Crystal	Symmetry	Case	Theory	Remark	Result
trigonal InGaTe	P3m1	-	r²SCAN+rVV10	-	magnetic moment 0.00 μB per atom
monoclinic lithium orthoantimonate	P2/c	-	r2SCAN meta-GGA	-	calculated least direct gap 4.15 eV
tetragonal silver tetrachloroaluminate	I-4	-	r2SCAN meta-GGA	-	calculated least direct gap 4.37 eV; calculated band gap with spin-orbit coupling 4.15 eV
Ca2MnWO6	P21/c	-	r²SCAN+U with independent particles and r²SCAN+U's gap, at long wavelengths	-	long-wave birefringence by independent particles 0.031; long-wave refractive index by independent particles 2.24
rhombohedral Ho2SiI2	R-3m	-	HSE06 hybrid DFT	4f levels left out	calculated band gap 0.48 eV
tetragonal CuCd2AlS4	I-4	temperature: 300, mass of: Cd, mass: 200.6	Boltzmann equation in r²SCAN, with Cd's mass set to 200.6	-	mean lattice thermal conductivity at 300 K by the Boltzmann equation in r2SCAN, with one element's mass changed 4.56 W/(m K); lattice thermal conductivity in its best direction at 300 K by the Boltzmann equation in r2SCAN, with one element's mass changed 4.92 W/(m K); lattice thermal conductivity in its worst direction at 300 K by the Boltzmann equation in r2SCAN, with one element's mass changed 3.86 W/(m K); ratio of the best direction's lattice thermal conductivity to the worst's at 300 K by the Boltzmann equation in r2SCAN, with one element's mass changed 1.27; mean lattice thermal conductivity with one isotope of each element at 300 K by the Boltzmann equation in r2SCAN, with one element's mass changed 4.68 W/(m K); mean width of the phonons, as a share of their frequency, at 300 K by the Boltzmann equation in r2SCAN, with one element's mass changed 3.01 %
baddeleyite-type tantalum oxynitride (112)	-	-	r2SCAN meta-GGA	-	surface energy 1.69 J/m²
orthorhombic Tb4O4S3	Amm2	-	r²SCANh	-	electronic permittivity 5.24; lowest optical vibration at Γ 90 cm⁻¹; highest vibration at Γ, with the longitudinal shift 570 cm⁻¹
orthorhombic Cu2ZnGeTe2S2	Pmn21	-	strained cells' stresses (r²SCAN)	-	longitudinal modulus, as AMSET was given it 102 GPa
monoclinic SrV3O8	C2/c	-	r²SCAN+U	the magnetic order is undecided	largest atomic moment 0.77 μB; magnetisation 0.07 T; lead of parallel spins over the best other order 0.0 meV per magnetic atom
Sr5NbN5	Pbcm	-	a photodiode's simulation (drift-diffusion, with HSE06's gap and AMSET on r²SCAN's bands)	-	photodiode bandwidth 2.60 GHz; bandwidth-efficiency product 2.60 GHz; saturation current density 194.2 A/cm²; quantum efficiency at 355 nm 100 %
tetragonal ScZr2In	P4/mmm	-	r²SCAN+rVV10	-	volume 22.2 Å³ per atom